Calculated properties

In-Ga-Zn oxide (amorphous, 10:1:1 metal atomic ratio), O atom (bonded to 2 In and 1 Ga; to 3 In and 1 Ga without the defect; 2.56 Å from the defect) at interstitial H (charge -1; as H on metal; nearest metals In at 1.8 Å, In at 1.9 Å, Ga at 3.1 Å, Ga at 3.3 Å and In at 3.3 Å) by LAK on r2SCAN geometries (remark: such values missed their lab check; a learned potential made the glass; usually not the lowest form at this charge; includes a lasting rearrangement of the glass) → ¹⁷O quadrupole coupling constant (C_Q) 5.59 MHz
gaseous GaH(OH2), name: aquahydridogallium by B2GP-PLYP-D3(BJ)//ωB97X-D3(BJ) (remark: not checked against measurements) → vertical ionisation energy (VIE) 7.61 eV, adiabatic ionization potential 7.27 eV, AEA (anion consists of loosely bound fragments) 0.23 eV, VDE (fragmented anion, loosely held together) 0.48 eV
amorphous ternary oxide containing indium and gallium in a mole ratio of 1 to 2, O atom (bonded to 1 In and 2 Ga; 3.76 Å from the defect) at an O vacancy (charge 0; the missing O was bonded to 1 In and 2 Ga; nearest metals Ga at 1.6 Å, Ga at 1.8 Å, In at 2.2 Å, Ga at 3.2 Å and Ga at 3.5 Å) by HSE06 on r2SCAN geometries (remark: such values missed their lab check; a learned potential made the glass) → ¹⁷O quadrupole coupling constant (C_Q) -4.98 MHz
reaction NiCp(NO)* → Ni(cyclo[CCHCHCHCH])(NO)* + H* on Ni-terminated δ-Ni2Si(100) (axes b < a < c) by r2SCAN+rVV10//rev-vdW-DF2 (remark: this method puts whole depositions too far uphill) → reaction energy E$_{rxn}$, non-interacting separate adsorbates 0.90 eV
hydrogenated amorphous SiC with 42 atomic percent hydrogen (simulated as Si$_{40}$C$_{44}$H$_{60}$), reaction Si-CH3 + HF → Si-F + CH4 of one molecule with one Si-CH3 bond, one representative bond, d(Si–C) = 1.88 Å, attacked Si bound to 1 H + 3 C, leaving C to 3 H + 1 Si, angles to the bond at C = 109°, 111°, 115° by r2SCAN+rVV10 (remark: barely checked against measurements; the glass is a bond-switching model; probably about 0.2 eV too low, to judge by coupled cluster on molecules) → ΔE‡ (relative to the separated gas molecule and glass) 1.46 eV, E$_{act}$ with respect to the molecule's most favorable state next to the bond 1.34 eV
F-covered Si(111), reaction H(g) + F* → HF(g) (abstraction by a radical) at a surface Si atom, 1.15 nm² cell by rev-vdW-DF2//r2SCAN+rVV10 (remark: not checked against measurements) → E(separated products) − E(separated reactants) -0.39 eV
Al2O3 on Ge(001), O atom (bonded to 2 Ge at 1.78 to 1.80 Å with an angle of 136°; 0.2 Å into the amorphous Al2O3 from the interface) in a stack by r2SCAN ΔSCF on HSE06 geometries (remark: atoms' shifts narrowly missed their lab check; one small model of the interface) → O 1s core-level shift with respect to the mean binding energy in the a-Al$_2$O$_3$ interior -0.87 eV
adsorbed N atom on Mo(321) by RPBE//rev-vdW-DF2 (remark: the same calculation in rev-vdW-DF2 missed its lab check) → E$_{form}$ using NH$_3$ gas and H$_2$ gas as references -0.50 eV
amorphous SiO2 with 4.1 OH per nm², reaction O-[C3H9Si]* + HfCl4 → O-HfCl3* + [C3H9Si]Cl at a full inhibitor layer of (dimethylamino)trimethylsilane (bound by SiMe3(NMe2) + H* → SiC3H9* + C2H7N; 2.8 per nm²), 1.45 nm² cell, gas at 10 Pa by transition-state theory on optB88-vdW//r2SCAN+rVV10 (remark: not checked against measurements; one patch of a glass that a learned potential made; the slab has a lower form; with estimated vibrations) → log10 of the net turnover frequency in s⁻¹ at 150 °C, neglecting competing reactions -11.5, log10 of the net turnover frequency in s⁻¹ at 250 °C, neglecting competing reactions -9.5, log10 of the net turnover frequency in s⁻¹ at 350 °C, neglecting competing reactions -8.2
single Pd atom on S-deficient freestanding monolayer 1T-PtS$_2$, with a closest pair of S atoms removed from the top and bottom surfaces by rev-vdW-DF2 on r2SCAN+rVV10 geometries (remark: the same calculation in r2SCAN+rVV10 missed its lab check; the empty opening is metastable) → maximum binding energy over all sites, relative to the free atom (positive = bound) 4.11 eV, penetration transition-state energy vs. free atom -1.94 eV, energy change from an adatom on the pristine sheet to the most stable site -1.67 eV, energy of the penetration transition state referenced to the adatom on the pristine sheet 0.51 eV
ordered inverse spinel dizinc stannate [P4$_1$22], substitutional Sb on the Zn site, 4c site, 4-fold coordinated by oxygen, average site–O distance 1.99 Å by r²SCAN → distance between Sb and its nearest neighbor O in the +3 charge state 1.89 Å, antimony displacement from the lattice site in the +3 charge state 0.01 Å, distance between Sb and its nearest neighbor O in the +2 charge state 1.98 Å, antimony displacement from the lattice site in the +2 charge state 0.01 Å, distance between Sb and its nearest neighbor O in the +1 charge state 2.07 Å, antimony displacement from the lattice site in the +1 charge state 0.01 Å
Al(OH)$_2$ + F⁺ dissociation channel of isolated AlF(OH)$_2$⁺ by ωB97M-V//ωB97X-D3(BJ) (remark: not checked against measurements) → ΔE$_{diss}$(0 K) 12.80 eV
the reaction HMe-amd* → Me-amd* + H* on Si-terminated NiSi2(111), HMe-amd: N,N'-dimethylacetamidine, Me-amd: N,N'-dimethylacetamidinate by r2SCAN+rVV10//rev-vdW-DF2 (remark: not checked against measurements) → reaction energy E$_{rxn}$, non-interacting separate adsorbates -0.45 eV
InGaZnO4 [P2/m], Al on Ga's site next to Zn on Ga's site, Ga and Zn ordered in rows, charge 0, spin 1/2, about Cs symmetry, nucleus: O with 1 Al at 1.84 Å and 2 Zn at 2.09 to 2.10 Å, with the most spin by DD-PBE0 on HSE06 geometries → ¹⁷O A$_{iso}$ -51.5 MHz, A$_{dip}$(¹⁷O) (A∥ = A$_{iso}$ + 2A_dip) -118 MHz, C$_Q$(¹⁷O) -12.4 MHz, net spin within the atom's Voronoi cell 0.765 electrons
wurtzite polymorph of Al$_{0.75}$Sc$_{0.25}$N with 4.17 vacancies per 100 cation sites charge-balanced by 4.17 vacancies per 100 N sites, σ = 0, single SQS configuration, Al$_{34}$Sc$_{12}$N$_{46}$ by LDA (remark: the same calculation in r2SCAN+rVV10 missed its lab check) → in-plane optical dielectric constant (perpendicular to c) 5.19, ε∞ (E ∥ c) 5.40
the gas-phase dissociative electron attachment e⁻ + Pd(CO)3 → Pd(CO)2⁻ + CO by PBE0-D3(BJ)//ωB97X-D3(BJ) (remark: not checked against measurements) → minimum energy thermochemically required for the reaction at 0 K 0.15 eV
gaseous Co(SiH3)(CO)2⁺, doublet, rearranged, cation of: dicarbonyl(silyl)cobalt by ωB97X-D3(BJ) → Hirshfeld atomic charge of Co 0.19 e, Hirshfeld atomic spin population of cobalt 1.22
AlN(0001), with three F for every four top Al atoms, etch step *AlF + HF(g) → *AlF-F + H (on 1 N) (HF splitting its H-F bond), site containing one N initially bound to Al atoms 1.91, 1.91, 1.91 and 1.91 Å away, 1.00 nm² slab cell by HSE06-D3(BJ)//r2SCAN+rVV10 (remark: not checked against measurements; a higher saddle may lie on the way; the polar slab has an unscreened field; the saddle covers only a later part of the step; the saddle covers only part of the step) → back-reaction barrier 0.81 eV
K$_2$Cu$_5$Te$_5$ [Cmcm], r²SCAN geometry, a < b < c setting by r2SCAN + spin-orbit coupling + Boltzmann transport with a constant mean free path (remark: not checked against measurements; without dispersion, so weakly bound layers or chains may lie too far apart) → three-axis average of the transverse orbital MR at a field-mean free path product of 100 T nm 2.4 %, three-axis average of the transverse orbital MR at a field-mean free path product of 1000 T nm 91 %, orbital Δρ/ρ (B ∥ I, three-axis average, Bℓ = 100 T nm) 0.83 %, orbital Δρ/ρ (B ∥ I, three-axis average, Bℓ = 1000 T nm) 11 %
dissociation of adsorbed CHCO into adsorbed CHC and O on Ir(211) by harmonic transition-state theory on r2SCAN+rVV10//rev-vdW-DF2 (remark: the same calculation in rev-vdW-DF2 missed its lab check on barriers) → log₁₀ of the forward rate constant k$_f$ (s⁻¹) at 200 °C -4.0, log₁₀ of the forward rate constant k$_f$ (s⁻¹) at 300 °C -1.0, log₁₀ of the forward rate constant k$_f$ (s⁻¹) at 400 °C 1.2, base-10 logarithm of the per-site reverse rate constant in s⁻¹ at 300 °C and unit coverages -6.6
hafnium zirconate (HfZrO$_4$) [Pc], Hf monovacancy, polar orthorhombic phase, Hf and Zr in alternate (001) planes, charge -1, spin 1/2, about C1 symmetry, nucleus: Zr with 7 O at 1.98 to 2.29 Å, 4.63 Å from the atom with the most spin by HSE06 (remark: the state is in doubt; the isotropic part lacks core polarization) → Zr-91 spin-dipolar hyperfine constant A$_{dip}$ (A∥ = A$_{iso}$ + 2A_dip) -0.64 MHz
reaction Pt(MeCp)(CH3)3* + H* → Pt(MeCp)(CH3)2* + CH4* on Si-terminated PtSi(011) (axes b < a < c) by r2SCAN+rVV10//rev-vdW-DF2 (remark: the same calculation in rev-vdW-DF2 missed its lab check) → activation energy relative to the separately adsorbed reactants 1.17 eV
Sn-doped CaTiO$_3$ perovskite (1 Sn replacing Ti per 8 f.u.), P1 space group, no applied stress by r2SCAN+rVV10 (remark: not checked against measurements) → avg. bond distance for Ca 2.457 Å, length of the shortest bond to any calcium atom 2.297 Å, effective coordination number of Ca 7.5, maximum deviation of calcium from its ideal crystallographic position 0.28 Å, avg. bond distance for Ti 1.955 Å, length of the shortest bond to any titanium atom 1.904 Å
gallium monoarsenide (GaAs), substitutional Sb on the Ga site, charge +2, atom: Ga with 4 As at 2.44 to 2.50 Å, 4.1 Å from the defect by HSE06 ΔSCF on r2SCAN geometries (remark: such values missed their lab check, which had only other elements; one k-point can split like atoms by about 0.3 eV) → Ga 2p core-level shift relative to the perfect crystal 0.53 eV
wurtzite GaN doped with 33.3% Y on the cation sites, (0001) thin film under -1% biaxial strain, one quasirandom Ga$_{32}$Y$_{16}$N$_{48}$ supercell by PBEsol (remark: not checked against measurements) → √(C$_{33}$^D/ρ) 6.41 km/s
Si(100) (bare, buckled dimers, p(2×2)) vs. SiO$_2$ (amorphous, 4.1 OH nm⁻²), initial uptake of methylsilane with no inhibitor, precursor partial pressure 10 Pa by transition-state theory on HSE06-D3(BJ)//r2SCAN+rVV10 (no better than guessing on published processes) (remark: r2SCAN+rVV10 missed its lab check on sticking probabilities; first steps on ideal surfaces, not a film's selectivity; one patch of a glass that a learned potential made; the slab has a lower form; this approach missed its lab check on selectivity; uptake on bare Si may be too low) → log10 uptake rate ratio (bare Si to SiO$_2$) at 400 °C 10.6, log10 uptake rate ratio (bare Si to SiO$_2$) at 500 °C 9.2
gas-phase reaction CH3C(O)OH + cyclo[OSiH2OSiH2OSiH2] → CH3C(O)OSiH2OSiH2OSiH2OH, second reactant: a molecular model of a siloxane ring of three Si; surface modeled: silica by ωB97X-D3(BJ) → H–O interatomic distance for the bond that reacts in the first reactant 0.97 Å, MBO(H–O) for the reacting bond in the first reactant 0.95, r(Si-O) for the reacting bond of reactant 2 1.64 Å, Mayer bond order of the reacting Si-O bond in the second reactant 1.11, Hirshfeld charge q(Si) at the reaction centre of the second reactant 0.51 e
Ni3Sn-type LaAl3 [P63/mmc], r2SCAN structure by r2SCAN + spin-orbit coupling + Boltzmann transport with a constant mean free path (remark: not checked against measurements) → three-axis average of the transverse orbital MR at a field-mean free path product of 100 T nm 3.2 %, three-axis average of the transverse orbital MR at a field-mean free path product of 1000 T nm 72 %, orbital Δρ/ρ (B ∥ I, three-axis average, Bℓ = 100 T nm) 1.4 %, orbital Δρ/ρ (B ∥ I, three-axis average, Bℓ = 1000 T nm) 28 %
surface step TaF$_5$* + SiCl$_3$* → TaF$_4$* + SiCl$_3$F* on the silicon-terminated (10$\bar{1}$2) face of TaSi$_2$ by rev-vdW-DF2 (remark: this method missed its lab check; further bonds break past the saddle) → activation energy relative to the separately adsorbed reactants 0.92 eV
V_N defect in the interface region of Si$_3$N$_4$ on Si(001), site in the amorphous Si$_3$N$_4$ film, 3.7 Å off interface 1, CN = 3 (Si) by HSE06 (remark: one site in one model; this method missed its lab check) → A$_{iso}$(29Si) of the atom with the highest spin population, q = 0 -509.2 MHz
gaseous InF3(OMe2)⁺, doublet, in loosely held pieces, cation of: (dimethyl ether)trifluoroindium by ωB97X-D3(BJ) → ZPE 2.263 eV
SiH$_2$F$_2$ surface species on a CoSi$_2$(111) slab with silicon termination by optB88-vdW//rev-vdW-DF2 (remark: the same calculation in rev-vdW-DF2 missed its lab check on binding energies) → Gibbs free energy change on adsorption (harmonic) at 200 °C and 10 Pa 0.81 eV, Gibbs free energy change on adsorption (harmonic) at 300 °C and 10 Pa 1.02 eV, Gibbs free energy change on adsorption (harmonic) at 400 °C and 10 Pa 1.23 eV